dysprosium oxide telluride in I4/mmm, No. 139, free holes / HSE / 600 K Seebeck coefficient when doped to 1e+18 carriers per cubic centimeter 680 μV/K / 600 K Seebeck coefficient when doped to 1e+19 carriers per cubic centimeter 482 μV/K / 600 K Seebeck coefficient when doped to 1e+20 carriers per cubic centimeter 284 μV/K / 600 K Seebeck coefficient when doped to 1e+21 carriers per cubic centimeter 99 μV/K
LuMoO4 in C2/c, No. 15 / r²SCAN+U / phonon free energy at 50 K 67 meV/atom / phonon free energy at 100 K 66 meV/atom / phonon free energy at 200 K 57 meV/atom / phonon free energy at 298 K 40 meV/atom / phonon free energy at 600 K -47 meV/atom / phonon free energy at 1000 K -216 meV/atom
MgP2O6 in C2/c / r²SCAN / maximum polar-mode LO frequency ω_LO 1380 1/cm
Au4Cr in I4/m, No. 87, Au 4f core level, reference: gold, in space group 225 / r²SCAN / binding energy below the Fermi energy 84.15 eV / XPS binding energy shift 0.15 eV / initial-state component of the XPS chemical shift 0.11 eV / final-state contribution to the core-level shift 0.04 eV
Sr2Pt(OH)8 in P21/c / HSE / high-frequency dielectric constant 3.01 / refractive index 1.73 / n_max − n_min 0.028 / reflectivity below the band gap 0.072 / electronic polarizability 17.3 Å³ per formula unit
AgBO4Zn2 in I-42m, No. 121 / r²SCAN / largest component of the Pockels tensor 2.44 pm/V / maximum n³r 21.9 pm/V / highest n³r normalized by the relative permittivity in the field direction 2.14 pm/V
CaAu2F8 in I422 / r²SCAN (remark: signs depend on the cell's orientation) / electronic contribution to the Pockels coefficient r41 0.00 pm/V
La2S5Zr in Pnma, No. 62 / r²SCAN / static dielectric constant κ 21